First-principles data

compound, symmetry, method, result
Nb₂TiB₆, #166, SCAN+rVV10, "near-Fermi-level density of states (DOS, window half-width ≈ 0.2 eV) 0.255 states/eV per atom"
SnInSb₂, #166, PBEsol, lowest optical-branch frequency at the BZ center (negative for an imaginary mode) 84.47 cm⁻¹